DFT results

1. MoSi2 in I4/mmm, cleavage through a sheet of Ge on Si sites in the (001) plane, C11b structure, 2.44 Ge per nm² or 1 per 4 primitive cells of the plane, neutral cell, cut between atomic planes 1.33 Å apart, with Si outermost on both sides: PBEsol on rescaled r2SCAN geometries (remark: not checked against measurements) change in the relaxed work of separation per Ge atom (its segregation energy from the crystal to the new surface, negative if it embrittles) -0.83 eV, relative change in the relaxed work of separation (from the pure crystal's) -6.2 %, relaxed work of separation (both faces together) 4.95 J/m²